DFT results

formula & space group & system & method & remark & lattice thermal conductivity (a) [W/(m K)] & lattice thermal conductivity (b) [W/(m K)] & lattice thermal conductivity (c) [W/(m K)] \\
\hline
Pd2Ta & Immm, No. 71 & T = 600 K & r²SCAN & metallic, and in good metals electrons carry most of the heat; by r2SCAN, their part is 47 W/(m K) at 300 K; the lattice part leaves out scattering by electrons, so may be too high & 5.5 & 5.4 & 4.2 \\